| Crystal | Symmetry | Case | Functional | Result |
|---|---|---|---|---|
| ZrRuP (zirconium ruthenium phosphide) | No. 157 | neutral ruthenium on the phosphorus site (RuP) (next to 6 Ru and 3 Zr), 27-atom cell | r2SCAN meta-GGA | density of states within about 0.4 eV of the Fermi level 0.459 states/eV per atom |
| CuAu-ordered GaAs0.5Sb0.5 | - | neutral interstitial fluorine (F_i), 32-atom cell | DFT (PBEsol) | largest shift of a host atom 0.164 Å |
| spinel cadmium selenochromite | No. 227 | - | revTPSS | largest spin moment on one atom 3.048 μB |
| BaCdPF | P4/nmm | (100) surface, 6.6 Å film | DFT (PBE) | ionization potential 3.74 eV |